* NiAl6 (R-3m), (11-20) surface, 4.2 Å film: GGA-PBEsol WF 4.34 eV